ωB97M-V//ωB97X-D3(BJ) run on gas-phase dissociation HfCp2Br⁻ → HfCpBr⁻ + Cp (remark: not checked against measurements) finished: dissociation energy at 0 K = 4.36 eV
ωB97M-V//ωB97X-D3(BJ) run on gas-phase dissociation IrCp(CO)⁺ → IrCp⁺ + CO (remark: not checked against measurements) finished: dissociation energy at 0 K = 2.27 eV
ωB97M-V//ωB97X-D3(BJ) run on the gas-phase dissociation AlHEt⁻ → AlEt + H⁻ (remark: not checked against measurements) finished: dissociation energy at 0 K = 2.16 eV
ωB97M-V//ωB97X-D3(BJ) run on gas-phase fragmentation of the PtCl(CO)⁻ anion to Cl⁻ and neutral Pt(CO) (remark: not checked against measurements; includes a large, rough spin-orbit shift; unsure, as CCSD(T) disagrees) finished: dissociation energy at 0 K = 3.05 eV
ωB97M-V//ωB97X-D3(BJ) run on gas-phase dissociation GeCl(NMe2)2⁺ → Ge(NMe2)2 + Cl⁺ (remark: not checked against measurements) finished: dissociation energy at 0 K = 8.74 eV
ωB97M-V//ωB97X-D3(BJ) run on gas-phase dissociation GaMe2(NC4H8)⁺ → GaMe(NC4H8)⁺ + CH3, ligand: pyrrolidino (remark: not checked against measurements) finished: dissociation energy at 0 K = 2.09 eV
ωB97M-V//ωB97X-D3(BJ) run on gas-phase dissociation Zr(SH)⁻ (rearranged) → Zr + SH⁻ (remark: not checked against measurements; spin-contaminated; an atom's spin-orbit lowering may be too small) finished: dissociation energy at 0 K = 3.81 eV
ωB97M-V//ωB97X-D3(BJ) run on gas-phase cleavage of the parent ion H2CS⁺ into the fragment ion CH2⁺ and atomic S (remark: not checked against measurements) finished: dissociation energy at 0 K = 6.68 eV
ωB97M-V//ωB97X-D3(BJ) run on gas-phase dissociation C6H5Br⁻ → Ph⁻ + Br, parent molecule: bromobenzene (remark: not checked against measurements) finished: dissociation energy at 0 K = 2.39 eV
ωB97M-V//ωB97X-D3(BJ) run on the gas-phase dissociation AlH2(NEt2)⁻ → AlH2⁻ + NEt2 (remark: not checked against measurements; the ion is at best metastable) finished: dissociation energy at 0 K = 2.81 eV
ωB97M-V//ωB97X-D3(BJ) run on the gas-phase dissociation Sb(NMe2)3⁺ → Sb(NMe2)2 + NMe2⁺ (remark: not checked against measurements; a ground state's spin is unsure; the ion is taken intact, though it has a lower isomer) finished: dissociation energy at 0 K = 4.04 eV
ωB97M-V//ωB97X-D3(BJ) run on gas-phase fragmentation of the MnOBr⁻ anion to O⁻ and neutral MnBr (remark: not checked against measurements) finished: dissociation energy at 0 K = 5.25 eV
ωB97M-V//ωB97X-D3(BJ) run on BrO2⁺ → O⁺ + BrO in the gas phase (remark: not checked against measurements; spin-contaminated) finished: dissociation energy at 0 K = 5.16 eV
ωB97M-V//ωB97X-D3(BJ) run on In(OH)2⁺ formation via neutral loss of OH from In(OH)3⁺ in the gas phase (remark: not checked against measurements) finished: dissociation energy at 0 K = 0.99 eV
ωB97M-V//ωB97X-D3(BJ) run on gas-phase dissociation C6F14⁻ (much stretched) → CF3CF2CFCF2CF2CF3 + F⁻, parent molecule: perfluorohexane (remark: not checked against measurements) finished: dissociation energy at 0 K = 1.60 eV
ωB97M-V//ωB97X-D3(BJ) run on gas-phase dissociation HfI(NMe2)⁻ → HfI + NMe2⁻ (remark: not checked against measurements) finished: dissociation energy at 0 K = 4.41 eV
ωB97M-V//ωB97X-D3(BJ) run on gas-phase fragmentation of the WOCl2⁻ anion to O⁻ and neutral WCl2 (remark: not checked against measurements; a ground state's spin is unsure) finished: dissociation energy at 0 K = 8.13 eV
ωB97M-V//ωB97X-D3(BJ) run on gas-phase reaction TaO2Br⁻ → TaOBr⁻ + O (remark: not checked against measurements) finished: dissociation energy at 0 K = 7.74 eV
ωB97M-V//ωB97X-D3(BJ) run on gas-phase dissociation SiH2(NMe3)⁻ (in loosely held pieces) → SiH(NMe3) + H⁻ (remark: not checked against measurements; the ion is at best metastable; a dipole-bound anion wouldn't show in this basis) finished: dissociation energy at 0 K = 2.41 eV
ωB97M-V//ωB97X-D3(BJ) run on the gas-phase dissociation Ti(OiPr)3⁺ → Ti(OiPr)2 + OiPr⁺ (rearranged) (remark: not checked against measurements) finished: dissociation energy at 0 K = 3.77 eV
ωB97M-V//ωB97X-D3(BJ) run on gas-phase cleavage of the parent ion SeO2F2⁺ into the fragment ion SeOF2⁺ and atomic O (remark: not checked against measurements; unsure, as CCSD(T) disagrees) finished: dissociation energy at 0 K = 1.19 eV
ωB97M-V//ωB97X-D3(BJ) run on MoO(OH)⁺ → O⁺ + Mo(OH) in the gas phase (remark: not checked against measurements) finished: dissociation energy at 0 K = 12.43 eV
ωB97M-V//ωB97X-D3(BJ) run on gas-phase dissociation Si(vinyl)4⁺ (rearranged) → Si(vinyl)3 + C2H3⁺ (remark: not checked against measurements) finished: dissociation energy at 0 K = 5.06 eV
ωB97M-V//ωB97X-D3(BJ) run on PtOBr2⁺ → O⁺ + PtBr2 in the gas phase (remark: not checked against measurements) finished: dissociation energy at 0 K = 6.56 eV
ωB97M-V//ωB97X-D3(BJ) run on gas-phase dissociation HNEt2⁺ → CH3CH2NHCH2⁺ + CH3, parent molecule: diethylamine (remark: not checked against measurements) finished: dissociation energy at 0 K = 1.19 eV
ωB97M-V//ωB97X-D3(BJ) run on the gas-phase dissociation Rh(Me-amd)(C2H4)2⁻ → Rh(Me-amd)(C2H4)⁻ + C2H4, Me-amd: N,N'-dimethylacetamidinato (remark: not checked against measurements) finished: dissociation energy at 0 K = 0.89 eV
ωB97M-V//ωB97X-D3(BJ) run on gas-phase dissociation CF3CF=CHF⁺ → CF3CFCF⁺ (rearranged) + H, parent molecule: (Z)-1,2,3,3,3-pentafluoropropene (remark: not checked against measurements) finished: dissociation energy at 0 K = 1.86 eV
ωB97M-V//ωB97X-D3(BJ) run on gas-phase dissociation TiCl4(NMe3)⁺ (in loosely held pieces) → TiCl4 + NMe3⁺ (remark: not checked against measurements) finished: dissociation energy at 0 K = 0.31 eV
ωB97M-V//ωB97X-D3(BJ) run on TiCl4(NH3)⁺ → Cl⁺ + TiCl3(NH3) in the gas phase (remark: not checked against measurements) finished: dissociation energy at 0 K = 6.10 eV
ωB97M-V//ωB97X-D3(BJ) run on gas-phase dissociation SiCl2(PMe3)⁻ → SiCl(PMe3) + Cl⁻ (remark: not checked against measurements) finished: dissociation energy at 0 K = 0.87 eV
ωB97M-V//ωB97X-D3(BJ) run on gas-phase dissociation MoO2(Me-amd)⁻ → MoO(Me-amd)⁻ + O, Me-amd: N,N'-dimethylacetamidinato (remark: not checked against measurements; a ground state's spin is unsure) finished: dissociation energy at 0 K = 7.51 eV
ωB97M-V//ωB97X-D3(BJ) run on gas-phase dissociation SiCl3(OCH2CF3)⁺ → SiCl3 + OCH2CF3⁺ (rearranged) (remark: not checked against measurements) finished: dissociation energy at 0 K = 1.87 eV